DFT results

1. elpasolite cesium sodium lanthanum chloride (Fm-3m, #225): GW (G0W0 from PBE) calculated band gap 7.7 eV
2. Mg2AsI (R3m): rSCAN calculated band gap 1.3 eV
3. monoclinic GeSi<sub>2</sub>N<sub>4</sub> (P2<sub>1</sub>/m, #11): PBE+D3 calculated band gap 3.6 eV
4. orthorhombic NbHf<sub>2</sub>Y (Pmm2, #25), same cell size and shape as ScHf<sub>2</sub>Nb: DFT-r2SCAN calculated band gap 0.0 eV